Calculated properties

Crystal & Symmetry & System & Method & Remark & Result \\
\hline
Mo$_{2}$W$_{3}$Nb & P4/mmm, no. 123 & (101) slab, d$_{slab}$ = 12.0 Å & DFT (PBEsol) & - & density of states within about 0.2 eV of the Fermi level 0.662 states/eV per atom \\
CuTiZr & I4mm, no. 107 & - & DFT (PBEsol) & - & density of states within about 0.2 eV of the Fermi level 0.643 states/eV per atom; mean Fermi velocity 3.394 10⁵ m/s \\
Ti2Pt3Zn2 & R-3m & (10-11) surface, 11.2 Å film & DFT (PBEsol) & - & density of states within about 0.2 eV of the Fermi level 0.598 states/eV per atom \\
Zn$_{4}$Au$_{5}$Ge & P4/mmm, no. 123 & (110) slab, d$_{slab}$ = 9.1 Å & HSE06 hybrid DFT & doubtful & density of states within about 0.2 eV of the Fermi level 0.247 states/eV per atom \\
NiCoRhIr & R3m, no. 160 & - & DFT (PBEsol) & - & density of states within about 0.2 eV of the Fermi level 1.373 states/eV per atom; mean Fermi velocity 2.899 10⁵ m/s; spin polarisation near the Fermi level -29.12 %; shear modulus (Hill average) 142.0 GPa; Young's modulus (Hill average) 363.7 GPa; elastic constant C11 515.2 GPa \\
Cu$_{3}$Mg$_{3}$Ca & P6$_{3}$/m, no. 176 & (0001) slab, d$_{slab}$ = 4.2 Å & HSE03 & doubtful & density of states within about 0.2 eV of the Fermi level 0.397 states/eV per atom \\
Mn$_{6}$V$_{5}$Ge & Cmmm, no. 65 & (010) slab, d$_{slab}$ = 12.0 Å & r2SCAN+rVV10 & doubtful & density of states within about 0.2 eV of the Fermi level 0.543 states/eV per atom; spin polarisation near the Fermi level -1.50 %; largest spin moment on one atom 3.556 μB \\
GaNiLa$_{2}$Si$_{2}$ & Imm2, no. 44 & (100) slab, d$_{slab}$ = 8.3 Å & vdW-DF3-opt1 & - & density of states within about 0.2 eV of the Fermi level 0.684 states/eV per atom \\
TiTa2Ru4Al & - & (110) film, about 9 Å thick, with Ag for the outermost Al & DFT-LDA & - & density of states within about 0.2 eV of the Fermi level 0.645 states/eV per atom \\
In$_{4}$AgRh$_{5}$ & P4/mmm, no. 123 & (101) slab, d$_{slab}$ = 9.4 Å & DFT (PBEsol) & - & density of states within about 0.2 eV of the Fermi level 0.644 states/eV per atom \\
MoZrHf & - & thin (100)-oriented layer, approx. thickness 8 Å, Ti instead of the outermost Zr & DFT (PBEsol) & - & density of states within about 0.2 eV of the Fermi level 1.407 states/eV per atom \\
Zn$_{3}$Ag$_{2}$Au$_{6}$ & C2/m, no. 12 & (001) slab, d$_{slab}$ = 10.3 Å & optB88-vdW & - & density of states within about 0.2 eV of the Fermi level 0.284 states/eV per atom \\